DFT results

PBEsol on r2SCAN geometries gives Be in solid solution in trimolybdenum silicide (Mo₃Si) (Pm3̄n, no. 223) (element-rich limits at μ_i = μ_i(pure element) or where a vacancy formation energy reaches zero, other compounds neglected) (remark: the same calculation in r2SCAN missed its lab check; this route is in doubt) an activation energy for Mo-vacancy-mediated diffusion at equilibrium under Mo-rich conditions, referenced to the most stable site of 5.65 eV and an equilibrium E_a for Mo-vacancy-assisted diffusion from the ground-state site, Si-rich of 3.28 eV. r²SCAN predicts that dissolved Li in Mo3Al (Pm-3n) (rich limits set by the pure elements or spontaneous vacancies, ignoring other compounds) (remark: this method missed its lab check; this route is in doubt) has an activation energy for Mo-vacancy-mediated diffusion at equilibrium under Mo-rich conditions, referenced to the most stable site of 6.76 eV and an equilibrium E_a for Mo-vacancy-assisted diffusion from the ground-state site, Al-rich of 5.67 eV. PBEsol on r2SCAN geometries predicts that Re in solid solution in molybdenum disilicide (MoSi₂) (I4/mmm, no. 139) (element-rich limits at μ_i = μ_i(pure element) or where a vacancy formation energy reaches zero, other compounds neglected) (remark: the same calculation in r2SCAN missed its lab check; may not be converged with the cell's size; this route is in doubt) has an activation energy for Mo-vacancy-mediated diffusion at equilibrium under Mo-rich conditions, referenced to the most stable site of 10.11 eV and an equilibrium E_a for Mo-vacancy-assisted diffusion from the ground-state site, Si-rich of 8.30 eV. PBEsol on r2SCAN geometries predicts that V in solid solution in molybdenum phosphide (MoP) (P6̄m2, no. 187) (element-rich limits at μ_i = μ_i(pure element) or where a vacancy formation energy reaches zero, other compounds neglected) (remark: the same calculation in r2SCAN missed its lab check) has an activation energy for Mo-vacancy-mediated diffusion at equilibrium under Mo-rich conditions, referenced to the most stable site of 6.53 eV and an equilibrium E_a for Mo-vacancy-assisted diffusion from the ground-state site, P-rich of 5.00 eV.